Simulation summary

PBEsol on r²SCAN+rVV10 geometries run on magnesium substituted on the hafnium site at the 180° domain wall on (100) in ferroelectric Pca2_1 Hf₀.₅Zr₀.₅O₂, tetragonal order reversed, polar layers in registry, cation planes alternating along the c axis, q = -2 e, defect site (0, 0, 0) referred to the non-polar parent cell, 1 defect / 51 Å² of wall (remark: not checked against measurements; the wall slides freely from some places; uncorrected for its images' field, which can attract the wall) finished: binding energy to the wall (positive if they attract) = 0.259 eV
r²SCAN on r²SCAN+rVV10 geometries run on B in place of Zn at the 180° domain wall on (21-30) in wurtzite ZnO, an IDB* with a kink every 2½ cells, whose step moves those kinks, charge +1, one defect per 89 Å² of wall (remark: not checked against measurements; uncorrected for its images' field, which can attract the wall) finished: binding energy to the wall (positive if they attract) = 0.196 eV, size of its energy difference between the two domains = 0.000 eV
r²SCAN on r²SCAN+rVV10 geometries run on Ga in place of Ti at the head-to-tail 90° domain wall on (101) in tetragonal PbTiO3, charge -1, defect at (0.5, 0.5, 0.5) of the non-polar parent's cell, one defect per 89 Å² of wall (remark: not checked against measurements; the periodic cell distorts the wall's potential step; uncorrected for its images' field, which can attract the wall) finished: binding energy to the wall (positive if they attract) = 0.085 eV, size of its energy difference between the two domains = 0.001 eV
r²SCAN on r²SCAN+rVV10 geometries run on silicon substituted on the hafnium site at the 180° domain wall on (010) in ferroelectric Pca2_1 HfO₂, with the tetragonal pattern reversed and the polar layers in register, which is locally Pbca, at -2% biaxial strain across the polar axis, charge 0, defect at (0, 0, 0) of the non-polar parent's cell, one defect per 52 Å² of wall (remark: not checked against measurements) finished: binding energy to the wall (positive if they attract) = 0.015 eV, size of its energy difference between the two domains = 0.000 eV
r²SCAN+rVV10 run on Ge substituting for Ga at the 180° domain wall on (21-30) in wurtzite GaN, kinked IDB*, kink spacing 2½ cells, migrating by kink motion, charge state +1, one defect per 87 Å² of wall (remark: not checked against measurements; uncorrected for its images' field, which can attract the wall) finished: binding energy to the wall (positive if they attract) = 0.105 eV, size of its energy difference between the two domains = 0.000 eV
LDA on r²SCAN+rVV10 geometries run on Ce in place of Zr at the 180° domain wall on (010) in polar orthorhombic (Pca21) ZrO2, with the tetragonal pattern reversed and the polar layers in register, which is locally Pbca, charge 0, defect at (0, 0, 0) of the non-polar parent's cell, one defect per 54 Å² of wall (remark: not checked against measurements) finished: binding energy to the wall (positive if they attract) = 0.012 eV, size of its energy difference between the two domains = 0.000 eV
HSE06 on r²SCAN+rVV10 geometries run on Na substituting for Zn at the 180° domain wall on (21-30) in wurtzite ZnO, kinked IDB*, kink spacing 2½ cells, migrating by kink motion, charge state -1, one defect per 89 Å² of wall (remark: not checked against measurements; uncorrected for its images' field, which can attract the wall) finished: binding energy to the wall (positive if they attract) = 0.071 eV, size of its energy difference between the two domains = 0.001 eV
r²SCAN+rVV10 run on Er substituting for Al at the 180° domain wall on (11-20) in wurtzite AlN, armchair polarity inversion boundary, 0 charge state, one defect for every 107 Å² of boundary (remark: not checked against measurements) finished: binding energy to the wall (positive if they attract) = 0.031 eV, size of its energy difference between the two domains = 0.000 eV
LDA on r²SCAN+rVV10 geometries run on Al in place of Hf at the 180° domain wall on (010) in polar orthorhombic (Pca21) HfO2, with the tetragonal pattern kept and the polar layers in register, at +1% biaxial strain across the polar axis, charge -1, defect at (0, 0, 0) of the non-polar parent's cell, one defect per 53 Å² of wall (remark: not checked against measurements; uncorrected for its images' field, which can attract the wall) finished: binding energy to the wall (positive if they attract) = 0.444 eV, size of its energy difference between the two domains = 0.000 eV
LDA on r²SCAN+rVV10 geometries run on paired Gd_Hf and V_O at the 180° DW on (100) in o-Hf₀.₅Zr₀.₅O₂ (Pca2_1), tetragonal pattern of opposite sign on the two sides, aligned polar layers, cation types alternating layer by layer along c, two-site defect carrying charge +1 at (0, 0, 0) and (0.25, -0.25, 0.25) in the high-symmetry nonpolar cell, 3-coordinate O position, 1 defect per 51 Å² of DW (remark: not checked against measurements; the wall slides freely from some places; uncorrected for its images' field, which can attract the wall) finished: binding energy to the wall (positive if they attract) = 1.216 eV
LDA on r²SCAN+rVV10 geometries run on La in place of Hf at the 180° domain wall on (010) in polar orthorhombic (Pca21) HfO2, with the tetragonal pattern kept and the polar layers in register, at -2% biaxial strain across the polar axis, charge -1, defect at (0, 0, 0) of the non-polar parent's cell, one defect per 52 Å² of wall (remark: not checked against measurements; the wall slides freely from some places; uncorrected for its images' field, which can attract the wall) finished: binding energy to the wall (positive if they attract) = 0.418 eV